Simulation summary

* CaSrRbCsAs₂ (space group Pmm2): SOGGA (remark: doubtful: it includes the strain energy of another functional's geometry) mixing energy relative to Rb₂SrCaAs₂ and Cs₂SrCaAs₂ in the P-4m2 structure 2.235 meV atom⁻¹
* Ca₂Sr₂RbCs₃As₄ (space group Fmm2): r²SCAN+D3(BJ) (remark: doubtful: it includes the strain energy of another functional's geometry) mixing energy relative to Rb₂SrCaAs₂ and Cs₂SrCaAs₂ in the P-4m2 structure 1.845 meV atom⁻¹